{"compound": "ordered In0.5Al0.5P", "space_group": "P3m1", "system": "(11-20) surface plane, 10.0 Å thick", "method": "LDA", "ionization potential [eV]": 5.63}